CoSrSi (space group P4/nmm, #129), (100) surface plane, 7.7 Å thin film; LDA; DOS within ~0.2 eV of E_F 0.924 states/eV per atom
ZrHf2S4Se2 (space group P-3m1, #164), neutral Zr on the Hf site (Zr_Hf), 36-atom host supercell, chemical potentials taken from the elemental phases; r2SCAN+D3(BJ) (remark: doubtful); ΔE_f 0.06 eV
U3As4 (space group I-43d, #220), Sb atom occupying an As lattice site (Sb_As), 1 in every 16 substituted; PBEsol; DOS within ~0.4 eV of E_F 2.130 states/eV per atom; spin polarisation of the electronic states near the Fermi level 75.46 %; net spin magnetic moment per cell 23.73 μ_B; largest single-site spin moment (m_max) 1.762 μ_B
MgAg2GeS4 (space group Pmn21), Sn substituting for Ge, 1 in 4; PBEsol; energy of substitution 0.02 eV
BiMg8 (space group I4/mmm, #139), (100) surface plane, 9.7 Å thin film; optB86b-vdW (remark: doubtful: it includes the strain energy of another functional's geometry); surface energy γ 0.77 J/m2
CdAg2GeS4 (space group I-42m, #121), (100) surface plane, 11.2 Å thin film; HSE06; calculated VBM–CBM gap 1.94 eV; vs expt.: bulk CdAg2GeS4 (orthorhombic, Pna2_1, Pna21): band gap 2.32 eV
Al7AgCa2 (space group P4mm, #99), neutral Al vacancy defect (v_Al) (site 4 of 5), 40-atom host supercell, chemical potentials taken from the elemental phases; SevenNet-l3i5 (machine-learned potential); ΔE_f 1.04 eV
ZnCuLa4 (space group P4/mmm, #123); MACE-MPA-0 (machine-learned potential); average volume per atom 29.5 A^3/atom
LiHAlPO5 (space group P-1), neutral Al vacancy (site 1 of 2), 36-atom cell, from the pure elements; r2SCAN; ΔE_f 13.81 eV
Ga4P3Sb (space group Cm, #8), (010) surface plane, 7.9 Å thin film; HISS+SOC; ionization energy 5.77 eV
polar orthorhombic HfO2 (space group Pca21, #29), Y atom occupying a Hf lattice site (Y_Hf), 12.5% Y substitution; HSE06; calculated largest E_g near the Fermi energy 4.168 eV; calculated energy of the lowest unoccupied state relative to the highest occupied state 1.631 eV; net spin magnetic moment per cell 1 μ_B; largest single-site spin moment (m_max) 0.473 μ_B; vs expt.: undoped HfO2 (phase not stated): band gap 6.07 eV
Ge2SeTe (space group R3m, #160); SCAN (remark: doubtful); harmonic mean of the directional hole effective masses 0.106 m_0
GaB3N3P (space group P3m1, #156); r2SCAN; calculated minimum direct energy gap 0.962 eV
Sc3CAs (space group Cmcm), neutral As vacancy, 30-atom cell; r2SCAN; DOS within ~0.4 eV of E_F 0.737 states/eV per atom
In3Cu2Au3Pd (space group P-62m, #189), (10-10) surface plane, 13.2 Å thin film; PBEsol; WF 4.83 eV
Bi2Na (space group Fd-3m, #227); PBEsol (remark: doubtful); DOS within ~0.4 eV of E_F 0.294 states/eV per atom